{"formula": "C20H18F2N2O4", "sg": "P-1, triclinic", "case": "at 0.5 GPa", "xc": "HSE06+D3(BJ)", "remark": "doubtful: the cell isn't fully relaxed", "calculated direct band gap [eV]": 2.258}
{"formula": "CdIn4P4S", "sg": "R3m, rhombohedral", "xc": "GGA-PBEsol", "effective mass of electrons [m0]": 0.05}